Computed values

transition-state theory on HSE06-D3(BJ)//r²SCAN+rVV10 gives the reaction O-H* + O-V(NMe2)3* → (O)2V(NMe2)2* + HNMe2 (later ligand exchange; following O-H* + V(NMe2)4 → O-V(NMe2)3* + HNMe2; the grafted V is bonded to one O of the surface) on amorphous SiO$_{2}$ with a surface OH concentration of 4.1 per nm² (slab model with a 1.45 nm² lateral cell) (remark: r2SCAN+rVV10 missed its lab check on barriers; a higher saddle may lie on the way; one patch of a glass that a learned potential made; the products lie above the transition state) a log10 of k in 1/s for the activated step at a temperature of 100 °C of 4.6, a log10 of k in 1/s for the activated step at a temperature of 200 °C of 6.3, a log10 of k in 1/s for the activated step at a temperature of 300 °C of 7.3 and a log10 of k in 1/s for the activated step at a temperature of 400 °C of 8.1.